With rVV10, we obtain for a 2D sheet of GaSe₂ (P1̄) (layer count 1) an electron affinity χ of 4.18 eV.
Calculations on W on the Sc site (W_Sc) in CsCl-type ScCo (substitution level 1/16) with HSE06 (remark: doubtful: the moment doesn't fit the electron count, so bands are partly filled on this k-mesh) yield a theoretical gap between the highest occupied and lowest unoccupied levels of 0.000 eV, a total spin magnetic moment of the cell of 5.25 Bohr magnetons and a maximum spin magnetic moment on a single atom of 1.423 Bohr magnetons.
Calculations on Cd4SeTe2S (Pm) with PBE0@PBE yield a theoretical Eg of 1.52 eV.
Calculations on the (110) surface of Y2PtIn (P4/mmm) (10.0 Å film) with HISS yield a mean density of states in a window of roughly ±0.2 eV centred on EF of 0.410 states/eV per atom.
With AM05, we obtain for Mg4ZrTiO8 (P-1) (remark: doubtful) an effective mass of electrons of 3.07 m0.
With LDA, we obtain for the (11-20) surface of Ba2NiCu (R3m) (8.6 Å film) a mean density of states in a window of roughly ±0.2 eV centred on EF of 0.855 states/eV per atom.
Calculations on Sc₄NiCu₂Ga (R3̄m) with BEEF-vdW yield a mean density of states in a window of roughly ±0.4 eV centred on EF of 0.764 states/eV per atom.
Calculations on ZrSSe (Cmc2₁) with r2SCAN+D3(BJ) yield a volume of 24.4 Å³/atom.
With PBEsol, we obtain for Cu2In2Sb (C2/m) an a-axis lattice constant of 9.280 Å, a unit cell dimension b of 3.845 Å, a c lattice constant of 6.132 Å, a density of 7.880 g cm⁻³, an avg. NN distance rNN of 2.561 Å and a β angle of the conventional unit cell of 112.8 deg.
With r2SCAN+D3(BJ), we obtain for Hf₃SnS₈ (P2/m) an a-axis lattice constant of 5.910 Å, a unit cell dimension b of 3.634 Å, a c lattice constant of 12.65 Å, a density of 5.564 g cm⁻³, an avg. NN distance rNN of 2.533 Å and a β angle of the conventional unit cell of 90.59 deg.
Calculations on Lu₃NiGa₂InGe₂ (Amm2) with PBEsol yield a volume of 18.6 Å³/atom.
Calculations on Ru₄Co₄Au (I4/mmm) with HSE06 yield a volume of 12.3 Å³/atom.